First-principles data

We ran r2SCAN on thallium dihydrogen phosphite (Pna2_1) and found that its electrons per atom (filled shells, P 3p) is 1.5, its band centre from the valence band top (filled shells, P 3p) is -5.72 eV, its electrons per atom (filled shells, O 2p) is 5.0 and its band centre from the valence band top (filled shells, O 2p) is -3.15 eV.

We ran r2SCAN on BiPdSbO6 (P312) and found that its electrons per atom (filled shells, Bi 6s) is 1.8, its band centre from the valence band top (filled shells, Bi 6s) is -8.30 eV, its electrons per atom (filled shells, Bi 6p) is 1.2, its band centre from the valence band top (filled shells, Bi 6p) is -4.20 eV, its electrons per atom (filled shells, Pd 4d) is 7.9 and its band centre from the valence band top (filled shells, Pd 4d) is -3.84 eV.

We ran r2SCAN+rVV10 on Bi2In4S9 (P21/m) and found that its electrons per atom (filled shells, S 3p) is 4.6 and its band centre from the valence band top (filled shells, S 3p) is -2.05 eV.

We ran r2SCAN on NaAgF5 (sodium silver fluoride) (C2/c) and found that its electrons per atom (filled shells, Ag 4d) is 8.5, its band centre from the Fermi level (filled shells, Ag 4d) is -5.07 eV, its electrons per atom (filled shells, F 2p) is 5.5 and its band centre from the Fermi level (filled shells, F 2p) is -2.61 eV.

We ran r2SCAN on ZrAs2O7 (Pnnm) and found that its electrons per atom (filled shells, Zr 4d) is 1.7, its band centre from the valence band top (filled shells, Zr 4d) is -3.39 eV, its electrons per atom (filled shells, As 4s) is 0.4, its band centre from the valence band top (filled shells, As 4s) is -8.79 eV, its electrons per atom (filled shells, As 4p) is 1.1 and its band centre from the valence band top (filled shells, As 4p) is -4.73 eV.

When the V-Pd-Ga compound VPd6Ga (P4/mmm) is calculated with r2SCAN, the electrons per atom (filled shells, V 3d) is 3.6, the band centre from the Fermi level (filled shells, V 3d) is -1.99 eV, the electrons per atom (filled shells, Pd 4d) is 9.3, the band centre from the Fermi level (filled shells, Pd 4d) is -2.95 eV, the electrons per atom (filled shells, Ga 4s) is 1.3 and the band centre from the Fermi level (filled shells, Ga 4s) is -6.38 eV.

When Ba4As2P (I-42d) is calculated with r2SCAN+rVV10, the electrons per atom (filled shells, P 3p) is 4.8 and the band centre from the Fermi level (filled shells, P 3p) is -0.71 eV.

When K4La3US8 (potassium lanthanum uranium sulfide) (R-3m) is calculated with r2SCAN+rVV10, the electrons per atom (filled shells, U 5f) is 3.1, the band centre from the valence band top (filled shells, U 5f) is -0.40 eV, the electrons per atom (filled shells, S 3p) is 4.8 and the band centre from the valence band top (filled shells, S 3p) is -3.47 eV.

When the Mg-Ag-Au compound MgAg14Au (Amm2) is calculated with r2SCAN, the electrons per atom (filled shells, Ag 4d) is 9.9, the band centre from the Fermi level (filled shells, Ag 4d) is -4.84 eV, the electrons per atom (filled shells, Au 5d) is 9.8 and the band centre from the Fermi level (filled shells, Au 5d) is -4.57 eV.

When the V-W-Mn compound V4WMn3 (P4/mmm) is calculated with r2SCAN, the electrons per atom (filled shells, V 3d) is 3.9, the band centre from the Fermi level (filled shells, V 3d) is -1.86 eV, the electrons per atom (filled shells, W 5d) is 5.1, the band centre from the Fermi level (filled shells, W 5d) is -2.45 eV, the electrons per atom (filled shells, Mn 3d) is 5.8 and the band centre from the Fermi level (filled shells, Mn 3d) is -2.42 eV.

We ran r2SCAN on perovskite bismuth indate (Pna2_1) and found that its electrons per atom (filled shells, Bi 6s) is 1.7, its band centre from the valence band top (filled shells, Bi 6s) is -8.13 eV, its electrons per atom (filled shells, Bi 6p) is 1.3, its band centre from the valence band top (filled shells, Bi 6p) is -3.33 eV, its electrons per atom (filled shells, In 5s) is 0.6 and its band centre from the valence band top (filled shells, In 5s) is -5.15 eV.

We ran r2SCAN on Mg2HfZr4 (Cmmm) and found that its electrons per atom (filled shells, Hf 5d) is 3.0, its band centre from the Fermi level (filled shells, Hf 5d) is -1.50 eV, its electrons per atom (filled shells, Zr 4d) is 3.2 and its band centre from the Fermi level (filled shells, Zr 4d) is -1.39 eV.

We ran r2SCAN+U+rVV10 on C2H7CoO8P (P21/c) and found that its electrons per atom (filled shells, Co 3d) is 7.2, its band centre from the valence band top (filled shells, Co 3d) is -2.09 eV, its electrons per atom (filled shells, H 1s) is 0.4, its band centre from the valence band top (filled shells, H 1s) is -7.35 eV, its electrons per atom (filled shells, C 2p) is 2.2 and its band centre from the valence band top (filled shells, C 2p) is -5.94 eV.

We ran r2SCAN+rVV10 on Ba4AgTlI2 (barium silver thallium iodide) (P2/m) and found that its electrons per atom (filled shells, Ba 5p) is 6.0, its band centre from the Fermi level (filled shells, Ba 5p) is -14.59 eV, its electrons per atom (filled shells, Ag 4d) is 9.9, its band centre from the Fermi level (filled shells, Ag 4d) is -4.99 eV, its electrons per atom (filled shells, Tl 6s) is 1.7 and its band centre from the Fermi level (filled shells, Tl 6s) is -6.24 eV.

We ran r2SCAN on PbScO2F (P4mm) and found that its electrons per atom (filled shells, Pb 6s) is 1.8, its band centre from the valence band top (filled shells, Pb 6s) is -5.44 eV, its electrons per atom (filled shells, Pb 6p) is 1.0, its band centre from the valence band top (filled shells, Pb 6p) is -2.64 eV, its electrons per atom (filled shells, Sc 3d) is 1.1 and its band centre from the valence band top (filled shells, Sc 3d) is -3.16 eV.

When Fe2(NH3)10OCl4·8NH3 (P-1) is calculated with r2SCAN+U+rVV10, the electrons per atom (filled shells, Fe 3d) is 5.7, the band centre from the valence band top (filled shells, Fe 3d) is -5.08 eV, the electrons per atom (filled shells, O 2p) is 5.1, the band centre from the valence band top (filled shells, O 2p) is -1.62 eV, the electrons per atom (filled shells, N 2p) is 4.4 and the band centre from the valence band top (filled shells, N 2p) is -4.61 eV.

We ran r2SCAN on Sc8C3OS3 (R-3m) and found that its electrons per atom (filled shells, Sc 3d) is 1.7, its band centre from the Fermi level (filled shells, Sc 3d) is -2.96 eV, its electrons per atom (filled shells, C 2p) is 3.5, its band centre from the Fermi level (filled shells, C 2p) is -2.51 eV, its electrons per atom (filled shells, O 2p) is 5.0 and its band centre from the Fermi level (filled shells, O 2p) is -5.99 eV.

We ran r2SCAN+U on Cd2FePuO6 (cadmium iron plutonium oxide) (R-3) and found that its electrons per atom (filled shells, Cd 4d) is 9.9, its band centre from the valence band top (filled shells, Cd 4d) is -7.13 eV, its electrons per atom (filled shells, Fe 3d) is 5.6, its band centre from the valence band top (filled shells, Fe 3d) is -5.97 eV, its electrons per atom (filled shells, Pu 6d) is 1.7 and its band centre from the valence band top (filled shells, Pu 6d) is -3.71 eV.

When C12H9NO4S2 (P-1) is calculated with r2SCAN+rVV10, the electrons per atom (filled shells, C 2p) is 2.9, the band centre from the valence band top (filled shells, C 2p) is -4.10 eV, the electrons per atom (filled shells, H 1s) is 0.7, the band centre from the valence band top (filled shells, H 1s) is -5.25 eV, the electrons per atom (filled shells, O 2p) is 4.8 and the band centre from the valence band top (filled shells, O 2p) is -2.88 eV.

We ran r2SCAN on the Ca-La-Ni-In compound CaLaNi2In4 (Amm2) and found that its electrons per atom (filled shells, In 5s) is 1.2, its band centre from the Fermi level (filled shells, In 5s) is -5.82 eV, its electrons per atom (filled shells, In 5p) is 2.3 and its band centre from the Fermi level (filled shells, In 5p) is -2.71 eV.

We ran r2SCAN on Ac2UO6 (actinium uranium oxide) (Immm) and found that its electrons per atom (filled shells, U 5f) is 2.4, its band centre from the valence band top (filled shells, U 5f) is -1.66 eV, its electrons per atom (filled shells, O 2p) is 4.6 and its band centre from the valence band top (filled shells, O 2p) is -1.87 eV.

When La2Ni4AuP3 (lanthanum nickel gold phosphide) (P-4m2) is calculated with r2SCAN, the electrons per atom (filled shells, Au 5d) is 9.6, the band centre from the Fermi level (filled shells, Au 5d) is -5.32 eV, the electrons per atom (filled shells, P 3p) is 3.8 and the band centre from the Fermi level (filled shells, P 3p) is -4.13 eV.

We ran r2SCAN on the Nb-Co-Ru compound Nb6CoRu (Pm-3) and found that its electrons per atom (filled shells, Nb 4d) is 4.2, its band centre from the Fermi level (filled shells, Nb 4d) is -2.10 eV, its electrons per atom (filled shells, Co 3d) is 7.7, its band centre from the Fermi level (filled shells, Co 3d) is -2.23 eV, its electrons per atom (filled shells, Ru 4d) is 7.2 and its band centre from the Fermi level (filled shells, Ru 4d) is -2.64 eV.

When the Ni-Pd-Sn compound Ni2PdSn (Fm-3m) is calculated with r2SCAN, the electrons per atom (filled shells, Ni 3d) is 9.0, the band centre from the Fermi level (filled shells, Ni 3d) is -1.58 eV, the electrons per atom (filled shells, Pd 4d) is 9.4, the band centre from the Fermi level (filled shells, Pd 4d) is -3.17 eV, the electrons per atom (filled shells, Sn 5s) is 1.4 and the band centre from the Fermi level (filled shells, Sn 5s) is -8.51 eV.